- Tl2BaFe3F12 (C2/m): r²SCAN+U ⟨V_Bader⟩(Tl) 32.4 Å3, ⟨V_Bader⟩(Ba) 22.3 Å3, ⟨V_Bader⟩(Fe) 8.1 Å3, ⟨V_Bader⟩(F) 14.9 Å3
- CeEr3S6 (P2_1/m, no. 11): r2SCAN energy separation to the next valence band of the same spin 0.00 eV, absolute energy difference between the majority- and minority-spin VBMs 0.84 eV
- Li3TaO4 (C2/m, no. 12): r2SCAN band gap pressure coefficient -24.0 meV/GPa, theoretical V(dE_g/dV) 2.24 eV, theoretical derivative of the smallest direct gap with respect to ln V 2.08 eV, bulk modulus under hydrostatic loading 93.4 GPa
- NbFeCo (Imma, no. 74): r2SCAN Im ε_inter at ħω = 3 eV 22, Im ε_inter at ħω = 5 eV 9.4
- Zr5Pb3Si (P6_3/mcm, no. 193): r2SCAN reflectance at 450 nm 45 %, reflectance at 550 nm 50 %, reflectance at 633 nm 53 %, reflectance at 650 nm 54 %
- LaY3B24 (Cmmm, no. 65): r2SCAN reflectance at 450 nm 26 %, reflectance at 550 nm 16 %, reflectance at 633 nm 7 %, reflectance at 650 nm 14 %
- YInBr4 (C2/m, no. 12): r²SCAN+rVV10 ⟨V_Bader⟩(Y) 14.8 Å3, ⟨V_Bader⟩(In) 32.1 Å3, ⟨V_Bader⟩(Br) 38.8 Å3
- RuGe (Pm-3m, no. 221): r2SCAN elastic stiffness C11 436 GPa, elastic stiffness C12 133 GPa, elastic stiffness C44 50.8 GPa
- Sc4Ga5Al (P4/m): r2SCAN elastic stiffness C11 156 GPa, elastic stiffness C12 55.3 GPa, elastic stiffness C13 57.9 GPa, elastic stiffness C33 153 GPa, elastic stiffness C44 81.0 GPa, elastic stiffness C66 49.0 GPa
- PbYAgS3 (C2/m): r2SCAN theoretical lowest direct energy gap with spin–orbit effects 1.26 eV
- Li2HfCl6 (P-31c, no. 163): r²SCAN+rVV10 spin-orbit-corrected cohesive energy E_coh 4.10 eV per atom
- Sr2YVO6 (C2/m, no. 12): r2SCAN band gap pressure coefficient 15.1 meV/GPa, theoretical V(dE_g/dV) -2.31 eV, theoretical derivative of the smallest direct gap with respect to ln V -2.31 eV, bulk modulus under hydrostatic loading 153 GPa
- Ta4AlGeC2 (P-6m2, no. 187): r2SCAN worst-axis ρ_0λ 63.3 ×10⁻¹⁶ Ω m²
- C4H7ON (P-1, no. 2): r²SCAN+rVV10 shortest H–N bond length 1.03 Å, shortest C–H bond length 1.09 Å, shortest C–O bond length 1.24 Å
- NaLaMgH6 (P3, no. 143): r²SCAN shifted to the HSE06 gap photon energy at which the direct absorption coefficient reaches 1 μm⁻¹ 4.47 eV, theoretical blueshift of the absorption onset from the bandgap 0.35 eV, photon energy at which the direct absorption coefficient reaches 10 μm⁻¹ 4.52 eV, α_dir(589 nm) 0.00 per μm, theoretical maximum power conversion efficiency of a 0.5 μm thick solar cell from direct absorption 0.0 %
- V4MoMn (P4/mmm, no. 123): r2SCAN real permittivity ε′ at 633 nm -0.08, ε_2 at 633 nm 31
- MoSi (Cmcm, no. 63): r2SCAN worst-axis ρ_0λ 22.2 ×10⁻¹⁶ Ω m²
- Ba2CaBi2 (P-3m1, no. 164): r²SCAN + spin-orbit coupling valence-band spin splitting Δ_v 0.00 meV, valence-band spin-splitting constant 0.00 eV Å, spin-splitting energy ΔE (CB) 0.00 meV, linear spin-splitting coefficient of the conduction band 0.00 eV Å
- Ca2NpO5 (C2/c, no. 15): r2SCAN electron DOS effective mass 6.5 m_e, effective DOS N_c (T = 300 K) 4.1e+20 per cm³, energy separation to the next conduction band of the same spin 0.02 eV, absolute energy difference between the majority- and minority-spin conduction band edges 0.14 eV, density of states effective mass of holes 31 m_e, effective density of states for holes at T = 300 K 4.4e+21 per cm³
- RbCu2SbBr6 (R-3, no. 148): r²SCAN+rVV10 shifted to the HSE06 gap refractive index perpendicular to the c axis at 589 nm 2.23, real part of the refractive index for E ∥ c at 589 nm 1.99
- Sr5V2N6 (C2/c, no. 15): r²SCAN shifted to the HSE06 gap real part of the refractive index for E ∥ c at 589 nm 2.02, RI at 589 nm (along b) 2.34, index of refraction for 589 nm light polarized perpendicular to the bc-plane 2.37
- Sr3Zn2Al7 (R-3m, no. 166): r2SCAN mean net atomic charge of Sr from Bader analysis 1.24 e, mean net atomic charge of Zn from Bader analysis -1.03 e, mean net atomic charge of Al from Bader analysis -0.24 e
- C11H7N (P21): r²SCAN+rVV10 shortest C–H bond length 1.08 Å, shortest C–N bond length 1.16 Å, C–C nearest-neighbor distance 1.37 Å
- CsGe2Cl5 (I4/mcm, no. 140): r²SCAN + spin-orbit coupling valence-band spin splitting Δ_v 0.00 meV, valence-band spin-splitting constant 0.00 eV Å, spin-splitting energy ΔE (CB) 0.00 meV, linear spin-splitting coefficient of the conduction band 0.00 eV Å